| Compound | System | Method | Remark | Result |
|---|---|---|---|---|
| one Si atom filling a single Rh vacancy 0.2 Å beneath the Al/Rh-terminated (110) facet of RhAl | - | BEEF-vdW on rescaled rev-vdW-DF2 geometries | the same calculation in rev-vdW-DF2 missed its lab check on pure metals | E_sub (Si replacing Rh, solid Si and Rh as references) 1.75 eV; energy of the impurity at this site relative to the same kind of site 4.3 Å deep (negative means more stable here) -1.73 eV |
| Ge in place of one Si atom 1.4 Å below the Si-terminated NiSi2(111) surface | - | r2SCAN+rVV10 on rescaled rev-vdW-DF2 geometries | the same calculation in rev-vdW-DF2 missed its lab check on pure metals | E_sub (Ge replacing Si, solid Ge and Si as references) 0.63 eV; energy of the impurity at this site relative to the same kind of site 4.6 Å deep (negative means more stable here) 0.10 eV |
| C in place of one Si atom 0.6 Å below the Ni-terminated δ-Ni2Si(100) surface | axes b < a < c | rev-vdW-DF2 | this method missed its lab check on pure metals; the clean slab may be magnetic | ΔE for host + CH4(g) → host with C in place of one Si + 2 H2(g) + Si(s) 3.59 eV |
| one silicon atom incorporated on the aluminum sublattice of NiAl at 2.1 Å below the Al/Ni-terminated (110) face | - | BEEF-vdW on rescaled rev-vdW-DF2 geometries | the same calculation in rev-vdW-DF2 missed its lab check on pure metals | E_sub (Si replacing Al, solid Si and Al as references) 0.27 eV; energy of the impurity at this site relative to the same kind of site 4.2 Å deep (negative means more stable here) -0.15 eV |